parallel bilayer of WSi2N4 midway between AbBcBbA BcCaCcB and AbBcBbA CaAbAaC stacking, under +2% biaxial strain, stacking listed bottom to top, anions in uppercase; optB86b-vdW (remark: not checked against measurements); energy vs. the AbBcBbA BcCaCcB stacking 14.01 meV per unit cell; perpendicular distance between facing atomic planes of neighbouring layers 3.070 Å
bilayer of WSiGeN4 (N-Ge-N-W-N-Si-N from the bottom) on WSi2N4 midway between AbBcBbA BcCaCcB and AbBcBbA CaAbAaC stacking, registry given bottom first, anions in caps, strained to a shared lattice constant a; optB86b-vdW (remark: not checked against measurements); energy vs. the AbBcBbA BcCaCcB stacking 14.81 meV per unit cell; perpendicular distance between facing atomic planes of neighbouring layers 3.022 Å; dipole potential step (upper vacuum relative to lower vacuum) 547.4 mV
bilayer of MoSiGeN4 (N-Ge-N-Mo-N-Si-N from the bottom) on WSi2N4 in AbBcBbA CaAbAaC stacking, registry given bottom first, anions in caps, strained to a shared lattice constant a; LDA (remark: not checked against measurements); energy vs. the AbBcBbA BcCaCcB stacking 5.58 meV per unit cell; perpendicular distance between facing atomic planes of neighbouring layers 2.954 Å; dipole potential step (upper vacuum relative to lower vacuum) 465.5 mV; interlayer shear frequency ωS in the rigid-layer model 14.1 1/cm; interlayer breathing mode of rigid layers 24.6 1/cm